DFT results

bixbyite yttrium(III) oxide, Zr_Y-Ca_Y complex, charge 0, on the Y site with 6 O at 2.28 Å and the Y site with 6 O at 2.25 to 2.33 Å, atom: Ca with 6 O at 2.35 to 2.46 Å, part of the defect / HSE06 ΔSCF on r²SCAN geometries (remark: such values missed their lab check, which had only other elements) / Ca 2p binding energy minus that of calcium substituting for yttrium in charge state -1: 0.39 eV
β-Ga2O3 in C2/m, Ca on Ga's site next to F on O's site, charge 0, on the O site with 3 Ga at 1.84 to 1.94 Å and the Ga site with 6 O at 1.94 to 2.07 Å, atom: Ca with 5 O at 2.15 to 2.31 Å and 1 F at 2.25 Å, part of the defect / PBEsol ΔSCF on r²SCAN geometries (remark: such values missed their lab check, which had only other elements) / Ca 2p binding energy minus that of calcium substituting for gallium in charge state -1: 0.82 eV